First-principles data

Q: What does DFT-HSE06 give for interstitial O near the Si(001)/Si4O5N2 interface (0.6 Å into the Si from interface 1, bonded to 2 Si at charge 0, Fermi level at the VBM of Si, against O2 molecules) (remark: one site in one model; not checked against measurements)?
A: The defect formation energy in charge state 0 is -4.55 eV.

Q: What does DFT-HSE06 give for Al_Si near the SiO2/Si3N4 interface (1.1 Å into the amorphous SiO2 from interface 2, at a site bonded to 1 N + 3 O, Fermi level at the VBM of amorphous Si3N4, against fcc Al and Si) (remark: one site in one model; a hybrid's energy for a metal is a doubtful reference; not checked against measurements)?
A: The defect formation energy in charge state 0 is 1.54 eV and the defect formation energy in charge state -1 is 1.70 eV.

Q: What does optB88-vdW//rev-vdW-DF2 give for cyclo[CH(O)CHCHCHCHCH] adsorbed on Ir(100) (remark: the same calculation in rev-vdW-DF2 missed its lab check)?
A: The formation energy referenced to gas-phase H2O, CH4 and H2 is 4.80 eV.

Task: estimate the rev-vdW-DF2 result for dmap adsorbed on Al/Ni-terminated NiAl(110) precovered with 2.4 dmap per nm² (1.64 nm² cell, dmap: 1-dimethylamino-2-propoxide) (remark: this method missed its lab check on clean surfaces; the layer rearranges into a higher form than its reference, and a lower one may exist; the layer has a lower arrangement that the search missed).
Answer: formation energy w.r.t. CH4(g) + H2O(g) + NH3(g) + H2(g) 4.17 eV

Q: What does optB88-vdW//rev-vdW-DF2 give for atomic H on B-precovered Ru(10-15) (11.8 B/nm²) (supercell area of 1.35 nm²) (remark: the same calculation in rev-vdW-DF2 missed its lab check on clean surfaces)?
A: The E_form (ref. H2(g)) is -0.54 eV and the change in E_ads with respect to the pristine surface (positive = less strongly bound) is 0.07 eV.

Task: estimate the optB88-vdW//rev-vdW-DF2 result for CH2C(O)CHC(CH2)O adsorbed on Rh(100) (remark: the same calculation in rev-vdW-DF2 missed its lab check).
Answer: formation energy referenced to gas-phase CH4, H2O and H2 3.82 eV

Q: What does DFT-r2SCAN give for a-InGaZnO (In:Ga:Zn = 4:2:3) with one O atom replaced by Cl (O site, d(In–O) = 2.10, 2.11, 2.18 Å in the defect-free cell, E_F = E_CBM, chemical potentials from ½Cl2 and ½O2) (remark: a learned potential made the glass; not checked against measurements; one site in one model; may include the glass's own relaxation; includes a lasting rearrangement of the glass)?
A: The formation energy in charge state +1 is 0.72 eV.

Task: estimate the HSE06 (relaxed in HSE06) result for substitutional F at the O site in amorphous InGaZnO4 (site: O, original coordination: 2 Ga (1.83, 1.85 Å) + 1 Zn (1.96 Å), Fermi level: CBM, reference states: ½F2 and ½O2) (remark: a learned potential made the glass; not checked against measurements; one site in one model; includes a lasting rearrangement of the glass).
Answer: formation energy in charge state +1 -0.22 eV

Q: What does rev-vdW-DF2 give for SiH3 adsorbed on Si-terminated tetragonal MoSi2(112) precovered with 5.6 I per nm² (1.24 nm² cell) (remark: this method missed its lab check on clean surfaces; the surface itself rearranges; the search may have missed a lower arrangement of the layer)?
A: The formation energy w.r.t. SiH4(g) + H2(g) is -0.11 eV and the change in E_ads with respect to the pristine surface (positive = less strongly bound) is 0.67 eV.

Q: What does optB88-vdW//rev-vdW-DF2 give for HCO adsorbed on RuAl(110) exposing both Al and Ru atoms (remark: the same calculation in rev-vdW-DF2 missed its lab check)?
A: The formation energy referenced to gas-phase CH4, H2O and H2 is 0.69 eV.

Task: estimate the DFT-HSE06 result for an interstitial H defect in the near-interface region of a SiO2/4H-SiC(1-100) stack (5.6 Å deep in a-SiO2 from interface 2, 1 O bonded in charge state +1, 1 O bonded in charge state -1, E_F = VBM of 4H-SiC, H2-molecule chemical potential) (remark: one site in one model; not checked against measurements).
Answer: defect formation energy in charge state +1 -0.64 eV

Q: What does optB88-vdW//rev-vdW-DF2 give for Zr(CH3O)(MeCp) adsorbed on Si-terminated ZrSi2(021) (axes c < a < b) (remark: the same calculation in rev-vdW-DF2 missed its lab check)?
A: The formation energy ΔE_f with respect to solid zirconium and gaseous CH4, H2O and H2 is 2.80 eV.

Q: What does DFT-r2SCAN give for interstitial H near the interface of Si3N4 on GaN(1-100) (0.8 Å into the amorphous Si3N4 from interface 2, bonded to 1 N at charge +1, bonded to 1 Ga + 1 Si at charge -1, Fermi level at the VBM of GaN, against H2 molecules) (remark: one site in one model; not checked against measurements)?
A: The defect formation energy in charge state +1 is -2.05 eV, the defect formation energy in charge state 0 is 2.28 eV and the defect formation energy in charge state -1 is 3.50 eV.

Q: What does optB88-vdW//rev-vdW-DF2 give for Hf(NH3)I2 adsorbed on HfN(100) exposing both Hf and N atoms (remark: the same calculation in rev-vdW-DF2 missed its lab check)?
A: The formation energy ΔE_f with respect to solid hafnium and gaseous HI, NH3 and H2 is -5.37 eV.

Task: estimate the rev-vdW-DF2 result for Ta(CH3O)4(NH) adsorbed on the N-terminated (10-11) surface of ε-TaN (remark: this method missed its lab check).
Answer: E_form (ref. Ta(s), CH4(g), H2O(g), NH3(g), H2(g)) -3.49 eV

Task: estimate the r2SCAN+rVV10//rev-vdW-DF2 result for the SiCl2N(CH3)2–NiSi(010) adsorption system (nickel/silicon surface termination, Miller indices in the b < a < c setting) (remark: the same calculation in rev-vdW-DF2 missed its lab check).
Answer: formation energy with gas-phase CH4, NH3, SiH4, HCl and H2 molecules as reference -1.91 eV